Simulation summary

| crystal | symmetry | method | result |
|---|---|---|---|
| RbGaSe2 | I4/mcm | r²SCAN | formation energy from the elements -1.1 eV per atom |
| CsLa(CN2)2 | C2, monoclinic | r²SCAN | calculated direct band gap 3.93 eV |